Simulation summary

Within r²SCAN, tetragonal Ge1 O6 Ti2 (P42/mnm, tetragonal) is found to have an electronic permittivity of 5.96, a lowest optical vibration at Γ of -36 cm⁻¹ and a highest vibration at Γ, with the longitudinal shift of 815 cm⁻¹. Within r²SCAN, the rhombohedral Al2 S6 Zn3(01-12) surface (R3, rhombohedral) is found to have a surface energy of 0.72 J/m². tetragonal Cu1 Ga1 Se4 Sn1 (I-4, tetragonal) was studied in r²SCAN, where its lattice thermal conductivity along a at 300 K by the Boltzmann equation in r2SCAN equals 4.96 W/(m K), its lattice thermal conductivity along b at 300 K by the Boltzmann equation in r2SCAN equals 4.96 W/(m K), its lattice thermal conductivity along c at 300 K by the Boltzmann equation in r2SCAN equals 6.09 W/(m K), its free path beyond which half of the heat is carried at 300 K by the Boltzmann equation in r2SCAN equals 89.9 nm, its mean lattice thermal conductivity with one isotope of each element at 300 K by the Boltzmann equation in r2SCAN equals 5.44 W/(m K) and its share of the heat-carrying phonons' scattering that is by four-phonon collisions at 300 K by the Boltzmann equation in r2SCAN equals 10.4 %. Within a thermal average over PBEsol's bands (fitted to HSE06's), trigonal ordered CuGa0.5Al0.5O2 (P-3m1, trigonal) is found to have an electrons' conductivity mass on HSE06's bands of 0.565 mₑ. tetragonal ordered CuIn0.5Al0.5S2 (I-4, tetragonal) was studied in r²SCAN, where its volume equals 19.7 Å³ per atom. Zr4CuGe (P4/mcc) was studied in r²SCAN, where its volume equals 19.7 Å³ per atom. Within r2SCAN+rVV10, chalcopyrite TlAgSe2 is found to have a shear modulus of 11 GPa and a Young's modulus of 30 GPa. Within derived from AMSET without the carriers' screening of phonons (r2SCAN's bands fitted to HSE06's, with spin-orbit coupling), and from the phonons' Boltzmann equation (r2SCAN+rVV10), rhombohedral Bi3 Te6 Y1 (R3m, rhombohedral) is found to have a peak figure of merit with electrons at 600 K for the lattice scaled from 300 K of 0.462. tetragonal Cs2 In7 Sb1 (P-4m2, tetragonal) was studied in r2SCAN+rVV10, where its net magnetic moment equals 0.00 μB per atom. ternary skutterudite Ge3Ir2Se3 was studied in AMSET without the carriers' screening of phonons (r2SCAN's bands fitted to HSE06's, with spin-orbit coupling), where its mobility of holes at 600 K by AMSET equals 187 cm²/(V s), its peak power factor with holes at 600 K by AMSET equals 9.2 μW/(cm K²), its Seebeck coefficient with 10¹⁹ holes per cm³ at 600 K by AMSET equals 193 μV/K, its peak figure of merit with holes at 600 K for an assumed lattice equals 0.41, its mobility of holes at 600 K by AMSET along the second-best axis equals 187 cm²/(V s) and its rate at which polar phonons scatter holes in the pure crystal at 600 K equals 41.1 per ps. monoclinic Al3 Sc5 (C2/m, monoclinic) was studied in Meep, on r2SCAN, where its wire-grid extinction ratio at 248 nm equals 26.3 dB and its wire-grid transmittance at 248 nm equals 45 %. Within r²SCAN, hexagonal Rh12 Si7 Sr2 (P-6, hexagonal) is found to have a shear modulus of 77 GPa and a Young's modulus of 203 GPa. tetragonal Ga1 Pt2 Zn1 (P4/mmm, tetragonal) was studied in r2SCAN+rVV10, where its density equals 15.30 g/cm³, its energy above competing phases equals 44 meV/atom, its cohesive energy equals 4.86 eV/atom and its states at Fermi level equals 0.20 per eV per atom. Within Boltzmann equation in r2SCAN+U, monoclinic Hf1 O4 V1 (P2/c, monoclinic) (temperature: 300, grain: 50) (remark: without scattering by spins) is found to have a mean lattice thermal conductivity at 300 K by the Boltzmann equation in r2SCAN+U of 8.27 W/(m K), a lattice thermal conductivity in its worst direction at 300 K by the Boltzmann equation in r2SCAN+U of 6.01 W/(m K), a ratio of the best direction's lattice thermal conductivity to the worst's at 300 K by the Boltzmann equation in r2SCAN+U of 1.61 and a mean lattice thermal conductivity in r2SCAN+U at 300 K in grains of 50 nm of 4.6 W/(m K). Within r²SCAN, the cubic Cu4 In1 Y1(1 1 1) surface (F-43m, cubic) is found to have a surface energy of 1.60 J/m². orthorhombic Al2 Ca3 Ge2 (Immm, orthorhombic) was studied in r2SCAN with the coupling to phonons, where its Sommerfeld coefficient γ in r2SCAN, with any correction for spin-orbit coupling equals 5.05 mJ/(mol K²). Within r²SCAN, Cu2ZnIn2S5 (Cm) is found to have a density of 4.63 g/cm³, an energy above competing phases of 12 meV/atom and a cohesive energy of 3.58 eV/atom. cubic Au1 In1 Ti6 (Pm-3, cubic) was studied in r2SCAN, with independent particles, where its film's extinction coefficient k at 365 nm equals 2.47 and its film's refractive index n at 365 nm equals 2.09. Within r²SCAN, rhombohedral B1 Hf4 N3 (R-3m, rhombohedral) is found to have a net magnetic moment of 0.00 μB per atom. Within G0W0 with spin-orbit coupling, In3Sb5O12 (I-43m) is found to have a computed band gap of 4.01 eV. The (130) surface of ZrTi2Ni (Cmcm) (no spin) was studied in r²SCAN, where its surface energy equals 2.19 J/m². monoclinic Ca3 O6 Te1 (P21/c, monoclinic) was studied in r²SCAN, where its electronic permittivity by r2SCAN equals 3.43. Within r²SCAN, tetragonal Ba3 O5 Te1 Yb2 (P4/mmm, tetragonal) is found to have a shear modulus of 36 GPa and a Young's modulus of 93 GPa. Within r²SCAN, the cubic C1 Cd2 Th3(2 2 1) surface (P4132, cubic) is found to have a surface energy of 1.09 J/m². Within r2SCAN+U, monoclinic Nb1 O4 V1 (C2/m, monoclinic) is found to have a lowest optical vibration at Γ of 105 cm⁻¹. MnVO4 (Imma) (temperature: 300) was studied in Boltzmann equation in the hybrid HSE06, where its mean width of the phonons, as a share of their frequency, at 300 K by the Boltzmann equation in HSE06 equals 2.80 % and its share of the lattice thermal conductivity that is tunnelling between modes at 300 K by the Boltzmann equation in HSE06 equals 6.61 %. tetragonal Ag2 Al1 B1 S4 (I-4, tetragonal) was studied in G0W0 from r2SCAN, where its complexity factor of the electrons by G0W0 equals 0.9, its assured complexity factor of the electrons by G0W0 equals 0.9 and its assured density-of-states mass of the electrons by G0W0 equals 0.24 mₑ. Within HSEsol, monoclinic Be2 La2 O5 (C2/c, monoclinic) is found to have a formation energy of -3.30 eV per atom. Within r2SCAN+rVV10, trigonal ordered CdTe0.5S0.5 (P3m1, trigonal) is found to have a lattice thermal conductivity in its best direction at 300 K by the Boltzmann equation in r2SCAN of 4.05 W/(m K). hexagonal Al3 Cu1 Er3 Si2 (P-62m, hexagonal) was studied in anisotropic Eliashberg theory in r2SCAN, where its superconducting temperature by anisotropic Eliashberg theory in r2SCAN, with any correction for spin-orbit coupling equals 0.4 K. Within r²SCAN, tetragonal Be1 S4 Zn3 (I-42m, tetragonal) is found to have a density of 3.81 g/cm³, an energy above competing phases of 12 meV/atom and a cohesive energy of 3.53 eV/atom. Within r2SCAN+rVV10, the monoclinic As1 Ru1 Te1(0 1 0) surface (P21/c, monoclinic) is found to have a surface energy of 1.37 J/m².